Calculated properties

Task: estimate the r2SCAN result for monoclinic RbCaVI2Cl4 in C2, no. 5 (ferromagnetic (110) planes stacked antiferromagnetically) (remark: doubtful: it includes the strain energy of another functional's geometry).
Answer: total energy referenced to the ferromagnetically initialised calculation -0.56 meV per V atom

Q: What does PET-OMat-S (machine-learned potential) give for hexagonal V3Ir3Ge2Si in P-62m, no. 189?
A: The bulk modulus B0 is 182 GPa.